Simulation summary

When monoclinic SnMn₂Na₂S₆ (C2/m, monoclinic) is calculated with r2SCAN, the energy offset ΔE to the next same-spin valence band is 0.00 eV. When orthorhombic AlZnZr₃ (Cmcm, orthorhombic) is calculated with r2SCAN, the NN Zr–Al separation is 2.92 angstrom and the NN Zr–Zn separation is 2.92 angstrom. When Hf3Zr (P63/mmc) is calculated with r2SCAN, the free-carrier plasma energy without interband screening is 4.04 eV, the minimum Drude plasma frequency over polarization directions is 3.92 eV, the first (lowest) plasmon energy is 9.12 eV, the total solar absorptance of an opaque surface is 41 %, the visible transmittance T_vis at a film thickness of 10 nm is 17 % and the energy width ΔE of the hyperbolic window is 0.00 eV. When rhombohedral Mn₃Ag₂Br₈ (R-3m, rhombohedral) is calculated with r2SCAN+U+rVV10 shifted to the HSE06 gap, the long-wavelength refractive index is 1.99, the high-frequency dielectric constant ε∞ is 3.95, the index of refraction at 589 nm is 2.04, the optical birefringence (λ → ∞) is 0.027, the optical birefringence at 589 nm is 0.031 and the Abbe number Vd is 26. We ran r2SCAN+rVV10 on monoclinic C₁₈H₂₀ (P2₁/c, monoclinic) and found that its energy offset between the first and second valence bands is 0.00 eV. When triclinic SnInFe₂O₆ (P1, triclinic) is calculated with r2SCAN+U, the net spin magnetic moment including spin–orbit interaction is 1.00 μB per formula unit. We ran r2SCAN on tetragonal AlGaCdS₄ (I-4, tetragonal) and found that its occupation n_3p per S atom is 4.8 and its mean energy of the filled sulfur 3p states measured from the valence band edge is -1.82 eV. We ran r2SCAN+rVV10 on monoclinic InCd₂CuSe₄ (Cm, monoclinic) and found that its mean Bader charge on copper atoms is 0.43 e, its mean Bader charge on cadmium atoms is 0.78 e, its mean Bader charge on indium atoms is 1.12 e and its mean Bader charge on selenium atoms is -0.78 e. We ran r2SCAN on tetragonal CoW₂ (I4/mcm, tetragonal) and found that its Drude plasma frequency is 3.27 eV, its vF,rms is 2.68 ×10⁵ m/s, its electrical resistivity times electron MFP is 13.4 ×10⁻¹⁶ Ω m², its ħω_p,min is 2.93 eV, its ωp,max is 3.85 eV and its product of resistivity and electron mean free path along the most favourable axis is 10.0 ×10⁻¹⁶ Ω m². When cubic Rh₃Pu (Pm-3m, cubic) is calculated with r2SCAN, the occupation n_6d per Pu atom is 2.8, the Pu 6d-band center vs. EF (occupied states) is -3.15 eV, the occupation n_5f per Pu atom is 5.1, the Pu 5f-band center vs. EF (occupied states) is -1.45 eV, the occupation n_4d per Rh atom is 8.2 and the Rh 4d-band center vs. EF (occupied states) is -2.60 eV. When orthorhombic PdMgCa (Pnma, orthorhombic) is calculated with r2SCAN, the energy width ΔE of the hyperbolic window is 0.00 eV and the interband ε2 averaged over 800–2500 nm is 38. We ran r2SCAN+rVV10 on Rb5As2I2 (Cmce) and found that its PDOS(EF) of arsenic 4s orbitals per eV per atom of As is 0.001, its PDOS(EF) of arsenic 4p orbitals per eV per atom of As is 2.39 and its PDOS(EF) of iodine 5p orbitals per eV per atom of I is 0.018.